DFT results

bare TiN(100), reaction Ta(NMe2)5 → Ta(NMe2)4* + NMe2* (Ta(NMe2)5 = pentakis(dimethylamido)tantalum), 1.16 nm² cell by rev-vdW-DF2//r2SCAN+rVV10 (remark: not checked against measurements) → adsorbed-product state energy with respect to the isolated reactants (with annealing of the surface) -1.29 eV
gas-phase reaction TaF2(OH)⁻ → TaF(OH)⁻ + F by ωB97M-V//ωB97X-D3(BJ) (remark: not checked against measurements; a ground state's spin is unsure) → energy change on dissociation at 0 K 6.06 eV
cubic zinc-blende GaN with 25% of the cations substituted by Y, cell and ions relaxed to zero stress, single Ga36Y12N48 SQS cell by r2SCAN+rVV10 → average Bader charge per Ga atom 1.61 e, average Bader charge per Y atom 1.97 e, average Bader charge per N atom -1.70 e
the aqueous cleavage of the Si-O bond of Si(OSiH3)2F-OSiH3 (a cluster model of SiO2) by HO2⁻ (keeping its O-O bond), 3 further explicit waters, etchant at 1 mol/L, associative path by ωB97M-V/C-PCM//B3LYP-D4 (remark: this method missed its lab check) → Gibbs free energy barrier at 25 °C (largest rise from the reactants or any preceding minimum, including off-path minima) 72.7 kJ mol⁻¹, lg(k/s⁻¹) per bond from Eyring theory at 25 °C and c(etchant) = 1 mol/L 0.1